With r2SCAN+D3(BJ), we obtain for rubidium hexabromotitanate(IV) (Fm$\bar{3}$m) an E$_{f}$ of -1.90 eV/atom. In experiments on it, the formation enthalpy is -1517 kJ/mol, or -1.747 eV/atom.
With DFT-r2SCAN, we obtain for GaTi (Amm2) an E$_{f}$ of -0.46 eV/atom.
With DFT-HSE06, we obtain for ordered TaW$_{0.5}$Mo$_{0.5}$ (Fm$\bar{3}$m) an E$_{f}$ of -0.14 eV/atom.
With DFT-PBEsol, we obtain for In$_{2}$Zn$_{2}$YLa (P$\bar{3}$m1) an E$_{f}$ of -0.49 eV/atom.
Calculations on AlCoSb (F$\bar{4}$3m) with DFT-r2SCAN yield an E$_{f}$ of -0.24 eV/atom.
Calculations on Os$_{2}$TiGe (Fm$\bar{3}$m) with DFT-HSE06 yield an E$_{f}$ of -0.60 eV/atom.
With SCAN+rVV10, we obtain for AuBO$_{2}$ (I$\bar{4}$2d) an E$_{f}$ of -1.23 eV/atom.
With DFT-r2SCAN, we obtain for ordered Sr$_{0.5}$Ca$_{0.5}$ScNO (Pm) an E$_{f}$ of -2.37 eV/atom.
Calculations on SnZr$_{2}$AsTe$_{2}$ (P$\bar{4}$m2) with rVV10 yield an E$_{f}$ of -0.68 eV/atom.
Calculations on ordered CdS$_{0.25}$Se$_{0.25}$Te$_{0.5}$ (P3m1) with rSCAN (remark: doubtful: it includes the strain energy of another functional's geometry) yield an E$_{f}$ of -0.63 eV/atom.
With DFT (LDA), we obtain for Rb2YScSe3S (Pm) an E$_{f}$ of -1.77 eV/atom.
With DFT-PBEsol, we obtain for Sr3MgO4 (Cmmm) an E$_{f}$ of -2.64 eV/atom.
With PET-OMAD-S (machine-learned potential), we obtain for GaAu$_{2}$Sc (Fm$\bar{3}$m) an E$_{f}$ of -0.64 eV/atom.
Calculations on HfNa$_{2}$As$_{2}$ (P$\bar{3}$m1) with PBEsol+SOC yield an E$_{f}$ of -0.55 eV/atom.
Calculations on AlGa$_{2}$SbAs$_{2}$ (C222) with AM05 yield an E$_{f}$ of 0.01 eV/atom.
Calculations on SrHOBr (P6$_{3}$mc) with DFT-r2SCAN yield an E$_{f}$ of -2.25 eV/atom.
Calculations on Cu$_{2}$WTiGe$_{4}$ (P4mm) with DFT-r2SCAN yield an E$_{f}$ of -0.08 eV/atom.
With DFT (LDA), we obtain for Al$_{3}$PdIr$_{2}$Zr$_{3}$ (P$\bar{6}$2m) an E$_{f}$ of -0.92 eV/atom.
With DFT-r2SCAN, we obtain for InRhTiMg (F$\bar{4}$3m) an E$_{f}$ of -0.46 eV/atom.
Calculations on ZrNb2C (Cmmm) with DFT-PBEsol yield an E$_{f}$ of -0.41 eV/atom.
Calculations on lithium indium diselenide (P$\bar{4}$m2) with DFT-PBEsol yield an E$_{f}$ of -0.83 eV/atom.
Calculations on TiPtAg (I4mm) with OFR2 yield an E$_{f}$ of -0.54 eV/atom.
With DFT-HSE06, we obtain for CaLaPd2As2 (P-3m1) an E$_{f}$ of -1.32 eV/atom.
With MACE-MPA-0 (machine-learned potential), we obtain for K2NaAs (F-43m) an E$_{f}$ of -0.31 eV/atom.